Computed values

Formula  Space group  System  Method  Remark  Result
NiCoSi$_{4}$  P4/mmm  neutral C interstitial ($\mathrm{C_{i}}$), 24-atom host supercell  DFT (PBE)  -  average DOS within approximately ±0.4 eV of the Fermi level 0.231 states/eV per atom
VNbO4  I-4m2  -  DFT (r2SCAN)  -  calculated bandgap 0.00 eV
Zr$_{3}$HfC$_{3}$N  C2/m  -  DFT (PBE)  -  ρ 8.206 g/cm^3; mean nearest-neighbour distance 2.327 Å; average distance d$_{avg}$ from N to the 6 nearest atoms 2.335 Å; average distance d$_{avg}$ from C to the 6 nearest atoms 2.333 Å
anti-K2NiF4-type Bi$_{2}$Ca$_{4}$O  -  (100) surface, t$_{film}$ = 7.1 Å  DFT (r2SCAN)  -  mean nearest-neighbour distance 2.708 Å; extent of the slab's atomic coordinates along the surface normal 5.084 Å; smallest interatomic separation 2.304 Å
BiCs$_{2}$SbO$_{4}$  C2  N atom occupying an O lattice site (NO) (next to 1 Sb), 12.5% N doping  rSCAN  -  calculated largest energy gap near the Fermi level 1.688 eV; calculated energy separation between the highest filled and lowest empty states 0.728 eV
ZnCd$_{3}$Se$_{4}$  P3m1  (11-20) surface, t$_{film}$ = 8.4 Å  HSE06@PBE  -  ionisation energy 6.43 eV
Al6NP2As3  Cm  -  DFT (r2SCAN)  -  ρ 3.273 g/cm^3; mean nearest-neighbour distance 2.234 Å; lattice parameter a 14.13 Å; b-axis length 3.815 Å; c-axis lattice parameter 9.051 Å; β angle of the conventional unit cell 105.8 °
MnCd$_{2}$S$_{3}$  Imm2  (010) surface, t$_{film}$ = 12.1 Å  DFT (PBE)  doubtful: it includes the strain energy of another functional's geometry  surface formation energy 0.37 J/m2